Computed values

clean, 2×1-reconstructed (001) face of silicon, band of the antisymmetric stretch of H bonded to Si and Sn (one mode per cell) at the reacting site after the step SnH4(g) → SnH3* + H* (at neighbouring atoms of two dimers in one row (bare Si and bare Ge)), lateral cell size 2.4 nm² / r2SCAN+rVV10 (remark: the product may have lower forms) / harmonic wavenumber: 1394 cm-1 / harmonic wavenumber with D in place of H: 986 cm-1
Cl-terminated (-111) surface of monoclinic HfO2 with 9.2 Cl atoms per nm², ligand transfer Cl* + Htfac → tfac* + HCl (tfac = trifluoroacetylacetonate), which hands tfac to a top Hf atom (originally bonded to 4 O and 3 Cl), lateral cell area of 1.31 nm² / HSE06-D3(BJ)//r2SCAN+rVV10 (remark: not checked against measurements; includes the strain of a crowded layer) / adsorption energy before reaction (negative if bound): -0.58 eV
α-cristobalite SiO2(101) with 4.9 Q³ silanols/nm², Mn atom (in HMnS; bonded to S, and to 2 O of the surface) of the adsorbed product of the step O-Mn(EtCp)* + H2S → O-Mn(SH)* + EtCpH (earlier: Mn(EtCp)2 binds at O-H and loses EtCp as EtCpH), adsorption density 0.61 nm⁻² / r2SCAN ΔSCF on r2SCAN+rVV10 geometries (remark: not checked against measurements; the product may have lower forms; less sure, as electrons probably drifted into a level that the hole pulls down; about the mean of a spin-split line; less sure for a transition metal in a compound) / core-level Mn 2p3/2 binding-energy shift (relative to Mn bonded to 8 C in gaseous Mn(MeCp)(CO)3): 0.87 eV / final-state (screening) part of the Mn 2p3/2 shift (relative to Mn bonded to 8 C in gaseous Mn(MeCp)(CO)3): 1.48 eV
reaction Si3H8* → SiH3SiHSiH3* + H* on Si-terminated IrSi(011) (axes b < a < c) precovered with 2.5 CH2CHCH2 per nm², simulation cell of 1.57 nm² in the surface plane / RPBE//rev-vdW-DF2 (remark: the layer rearranges into a higher form than its reference, and a lower one may exist; an adsorbate has partly split) / reverse activation barrier from the separately adsorbed products: 2.43 eV
monoclinic ZrO2 in P21/c, Cl on O's site next to a vacancy of O, charge +2, spin 1/2, on the O site with 3 Zr at a mean 2.09 Å and the O site with 3 Zr at a mean 2.09 Å, about C1 symmetry, nucleus: O with 4 Zr at 2.09 to 2.27 Å, 2.09 Å from the atom with the most spin / DD-PBE0 on HSE06 geometries / isotropic ¹⁷O hyperfine coupling a: -6.60 MHz / axial ¹⁷O hyperfine coupling b (A∥ = a + 2b): -1.53 MHz / quadrupole coupling eQVzz/h of ¹⁷O: -0.74 MHz / net spin on the atom (in its Voronoi cell): 0.010 electrons
4H-silicon carbide in P6_3mc, hexagonal, Be_C center, 4H polytype, charge +1, spin 3/2, on the quasi-cubic site of C, about C3v symmetry, nucleus: Si with 4 C at 1.87 to 1.89 Å, 4.79 Å from the atom with the most spin, mean of 6 alike / PBEsol on HSE06 geometries (remark: this charge is never the stable one; the isotropic part lacks core polarization) / isotropic ²⁹Si hyperfine coupling a: -3.43 MHz / axial ²⁹Si hyperfine coupling b (A∥ = a + 2b): -0.94 MHz
wurtzite gallium nitride, Fe_Ga-Li_Ga associate, charge 0, spin 5/2, about C1 symmetry, nucleus: N with 1 Fe at 1.85 Å, 2 Ga at 1.95 to 1.96 Å and 1 Li at 2.15 Å, 1.85 Å from the atom with the most spin / r2SCAN on HSE06 geometries (remark: the ground state is unsure; may be spin-contaminated) / quadrupole coupling eQVzz/h of ¹⁴N: 2.28 MHz / net spin on the atom (in its Voronoi cell): -0.054 electrons
CCHCHCHCC on N-precovered Ir(111) (3.9 N/nm²), simulation cell of 1.03 nm² in the surface plane / rev-vdW-DF2 / net Bader charge on the adsorbate: -0.53 e / work function change on adsorption: -0.96 eV / highest harmonic wavenumber of the adsorbate: 3096 cm-1
elementary step (CH3)2NNH2(ad) → CH3N(CH2)NH2(ad) + H(ad) on acac-modified Ru(0001) (ligand density 2.5 nm⁻²), 1.59 nm² cell, acac: acetylacetonate / harmonic transition-state theory on rev-vdW-DF2 (remark: this method missed its lab check on clean surfaces' barriers; any barrier to entering the layer is left out; may be too fast, as any rise to the separated fragments isn't counted) / log10 of the reaction probability per collision from the gas (300 °C, if the layer doesn't block it): -0.4
bare NiSi(010), in the setting Pnma, whose b is the shortest axis, Cl atom (bonded to Si of the surface) of reacted WCl5 (split into Cl4W (on Ni and Si) and Cl (on Si)), coverage 0.89 per nm² / PBEsol ΔSCF on r2SCAN+rVV10 geometries (remark: its lab check passed, but had no case like this; the thin slab distorts; the surface is metastable, as it has a lower form; other products may be lower) / core-level Cl 2p3/2 binding energy (from the Fermi level, calibrated to one measured line): 198.59 eV
bare rutile TiO2(110), ordered monolayer of the phosphonic acid C11H23O3P (R-PO(OH)2 → RPO3H* + H*, R = undec-10-enyl, H* on a surface anion), 5.23 molecules per nm², 2 per cell / optB88-vdW on rev-vdW-DF2 geometries (remark: this kind of calculation missed its lab check; sensitive to the slab's thickness; such changes were mostly too negative; not every molecule is bonded to the surface; protons moved, so the layer isn't quite the equation's product) / change in work function on coating (the step in the vacuum level, with no band bending): -1.16 eV